Simulation summary

With rev-vdW-DF2//r2SCAN+rVV10, we obtain for the etch step (*Si)SiCl3 → *SiCl + SiCl2(g) (SiCl2 leaving; once the site has reacted with 2 HCl) on Si0.5Ge0.5(100)-(2×1), with one Cl on each dimer atom (1.22 nm² cell) (remark: r2SCAN+rVV10 missed its lab check on barriers; includes the strain of a crowded layer; one random arrangement of the alloy) an activation barrier of 1.35 eV and a reverse barrier (from the adsorbed products) of 0.54 eV.
Calculations on the gas-phase reaction Mo(CH2CHCH2)Cp(CO)2 → Mo(CH2CHCH2)(CO)2 + Cp with optB88-vdW//PBE0-D3(BJ) (remark: not checked against measurements; a ground state's spin is unsure) yield a reaction enthalpy at 298 K of 448.4 kJ/mol.